{"compound": "bare Mo(110)", "system": "band of the bend of CH bonded to two C and two Mo (the 7th highest in wavenumber of 7 such; 3 modes per cell) at the reacting site before the step C5H5* + H* → CpH (earlier: CpH dissociates at a bond to H), 1.1 nm² cell", "method": "r2SCAN+rVV10", "remark": "not checked against measurements", "IIR per cell (E ⊥ surface) [km/mol]": 4.6}
{"compound": "gaseous CoCp(PF3)", "system": "name: (cyclopentadienyl)(trifluorophosphine)cobalt", "method": "ωB97M-V without VV10//ωB97X-D3(BJ)", "dipole moment [D]": 1.21}
{"compound": "GeO2/Ge(001) (model 2)", "system": "Ge dangling bond (backed by three Ge) (charge 0; spin moment 1 μB; at the interface; nearest its centre are Ge at 0.0 Å, Ge at 2.5 Å and Ge at 2.5 Å) in a stack", "method": "PBEsol on HSE06 geometries", "remark": "atoms' shifts narrowly missed their lab check; one small model of the interface", "initial-state O 1s BE shift due to the defect for the atom with the lower of 2 distinct values 3.7 Å from its center [eV]": -0.11, "mean initial-state O 1s core-electron binding energy shift (ΔCEBE) induced by the defect on 2 atoms lying 3.7 Å from its centre, the higher in value of 2 classes at that radius [eV]": 0.01, "defect-induced initial-state Ge 2p core-level shift for one atom 3.8 Å from the defect center [eV]": 0.05, "defect-induced initial-state O 1s core-level shift for one atom 3.8 Å from the defect center [eV]": -0.01, "defect-induced initial-state Ge 2p core-level shift for one atom 4.0 Å from the defect center [eV]": -0.02, "defect-induced Ge 2p BE shift without final-state effects (mean of 3 atoms 4.1 Å from the defect center) [eV]": -0.02}
{"compound": "disilicon dinitride oxide (Si2N2O)", "space_group": "No. 36", "system": "(100) surface, sinoite structure, axes c < b < a, 17.8 Å slab, relaxed in the 1×1 cell, a cut that shares one atomic plane's atoms between the two sides, with O outermost on both sides, for the Si atom 1.21 Å below the outermost atom", "method": "r2SCAN meta-GGA", "remark": "may depend on the slab's thickness; the clean faces are a reconstruction, which may need heat to form; the slab may have begun to change phase, so it may depend on the thickness", "outward displacement from the ideal bulk position [Å]": -0.22, "lateral atomic relaxation from the bulk-truncated position [Å]": 0.47, "net Bader charge [e]": 3.11, "minimum Si-O distance [Å]": 1.706}
{"compound": "alpha-Al2O3", "space_group": "R-3c", "system": "N on O's site next to Zn on Al's site, charge -1, spin 1/2, about C1 symmetry, nucleus: N with 3 Al at 1.86 to 1.94 Å and 1 Zn at 2.20 Å, part of the defect and with the most spin", "method": "r2SCAN on HSE06 geometries", "CQ(¹⁴N) [MHz]": 6.09, "spin density integrated over the atom's Voronoi cell [electrons]": 0.773}
{"compound": "reaction AlCpCl2* → AlCl2* + (Cp)* on Al-terminated NiAl(100)", "method": "harmonic transition-state theory on r2SCAN+rVV10//rev-vdW-DF2", "remark": "the same calculation in rev-vdW-DF2 missed its lab check on barriers; an adsorbate's ring lies on the surface, and has nearly left its metal", "log₁₀ of the forward rate constant kf (s⁻¹) at 200 °C": 13.0, "log₁₀ of the forward rate constant kf (s⁻¹) at 300 °C": 13.1, "log₁₀ of the forward rate constant kf (s⁻¹) at 400 °C": 13.1}
{"compound": "S substituting for Te in free-standing monolayer GaTe", "method": "HSE06 hybrid DFT", "remark": "a lower bound, as the guest's own compounds aren't counted; not checked against measurements", "E_form (neutral, Ga-rich, α-S reservoir) [eV]": -1.35, "E_form (neutral, Te-rich, α-S reservoir) [eV]": -0.42}
{"compound": "NH3-aided water attack on the Si–H bond of Si(OSiH3)(SiH3)2–H in aqueous solution, modelling the native oxide of silicon", "system": "3 further explicit waters, etchant at 1 mol/L, associative path", "method": "ωB97M-V/C-PCM//B3LYP-D4", "remark": "this method missed its lab check", "Δ‡G at 25 °C (greatest increase from the reactants or any preceding local minimum) [kJ mol⁻¹]": 72.8, "lg(k/s⁻¹) per bond from Eyring theory at 25 °C and c(etchant) = 1 mol/L": 0.0}
{"compound": "reaction Sc(MeCp)3(g) + SiH4(g) → ScSi(s) + 3 cyclo[C(CH2)CHCHCHCH](g) + 7/2 H2(g)", "method": "optB88-vdW//rev-vdW-DF2", "remark": "this method missed its lab check, putting depositions too far uphill", "ΔE_elec of reaction [eV]": 5.49, "ΔG_rxn (200 °C, each gas at 1 bar) [eV]": 2.03, "ΔG_rxn (300 °C, each gas at 1 bar) [eV]": 1.43, "ΔG_rxn (400 °C, each gas at 1 bar) [eV]": 0.82}
{"compound": "B diffusion along the Σ9 (114)[1-10] STGB in bcc W", "method": "r2SCAN meta-GGA", "remark": "this method missed its lab check", "energy of the segregated solute minus that at its most stable site in bulk W [eV]": -4.22}
{"compound": "MgAl2O4", "space_group": "Fd-3m", "system": "spinel structure, in shear on (111) along [1-10], other stresses relaxed", "method": "RPBE", "remark": "past the first instability in r2SCAN", "true shear stress τ at γ = 43.8% [GPa]": 14.5, "true shear stress τ at γ = 45.5% [GPa]": 14.0}
{"compound": "copper (Cu)", "space_group": "No. 225", "system": "periodically ordered alloy containing 1 Si_Cu per 16 Cu lattice sites, neutral Cu15Si cell of symmetry Im-3m, in tension along [110], other stresses relaxed", "method": "r2SCAN meta-GGA", "true stress σ at a tensile strain of 10% [GPa]": 4.14}